Calculated properties

We ran SCAN+rVV10 on Hf2AlC in #166 and found that its enthalpy of formation is -0.76 eV/atom.

When Co4Al3Si in P4/mmm is calculated with GGA-PBEsol, the transverse acoustic velocity vT in polycrystalline form is 4.076 km/s and the Debye temperature (elastic) is 606.7 K.

When ScInZr2O4 in Cmmm is calculated with GGA-PBEsol, the cell volume per atom is 12.8 Å³ per atom.

When Rb3KS2 in P-4m2 is calculated with WC, the CBM effective mass is 0.33 mₑ.